With rev-vdW-DF2, we obtain for the band of the antisymmetric Si-O stretch of O bonded to two Si (mixed with the Si-O stretch of OH bonded to Si; bend of OH bonded to Si; the lower in wavenumber of 2 such; 2 modes per cell) at the reacting site after the step O-H* + O-Si(nPr)Cl2* → (O)2Si(nPr)Cl* + HCl (earlier: Si(nPr)Cl3 binds at O-H and loses Cl as HCl) on a-SiO2 surface at a coverage of 4.1 OH/nm² (cell area 1.5 nm²) (remark: not checked against measurements; one small patch, and a learned potential made the glass; the product may have lower forms) an infrared intensity I_⊥ (per cell, field perpendicular to the surface plane) of 58 km/mol.
Calculations on the vacancy-carbon pair (V(O)–C(O)) in m-HfO2 (O sites: CN = 4 to Hf, d_avg = 2.20 Å, and CN = 3 to Hf, d_avg = 2.08 Å, M = 0 μB (q = 0), 1 μB (q = -1)) with r2SCAN meta-GGA (remark: the host also self-traps holes; such energies were too low in their lab check) yield a vertical emission energy for radiative hole capture at charge state -1 of 2.70 eV.